formula  case  method  remark  result
decomposition of surface-bound CH3OH to surface-bound CH2OH and H on Mo(110) with 12.5 coadsorbed CO per nm²  1.12 nm² cell  harmonic transition-state theory on rev-vdW-DF2  this method missed its lab check on clean surfaces' barriers  log10(k_1/s⁻¹), forward step, T = 200 °C 2.4; log10(k_1/s⁻¹), forward step, T = 300 °C 4.0; log10(k_1/s⁻¹), forward step, T = 400 °C 5.2; log10 of the reverse reaction rate per site in s⁻¹ at unit coverages and 300 °C 6.9; base-10 logarithm of the reaction probability per incident gas molecule at 300 °C, if not blocked by the layer -9.5
the reaction NH2NH* → NH2* + NH* on Ni(111)  -  harmonic transition-state theory on rev-vdW-DF2  this method missed its lab check on barriers  log10(k_1/s⁻¹), forward step, T = 200 °C 7.6; log10(k_1/s⁻¹), forward step, T = 300 °C 8.7; log10(k_1/s⁻¹), forward step, T = 400 °C 9.4; log10 of the reverse reaction rate per site in s⁻¹ at unit coverages and 300 °C -3.8